formula	system	functional	remark	quadrupole coupling C_Q of ¹⁷O [MHz]	field-gradient asymmetry η
InGaZnO₄ (amorphous, low density, 5.24 g/cm³)	O atom (of a hydroxyl; neighbours Ga at 1.93 Å (which has 3 O), In at 2.09 Å (5 O), In at 2.62 Å (6 O); H at 1.012 Å; 1.01 Å from the defect) at interstitial H (charge -1; as a hydroxyl; nearest metals Ga at 2.5 Å, In at 2.6 Å, In at 2.8 Å, In at 2.8 Å and In at 3.1 Å)	LAK on r2SCAN geometries	such values missed their lab check; a learned potential made the glass; metals trap two of the electrons, and in HSE06 such forms are almost never as stable as charge +1	5.01	0.78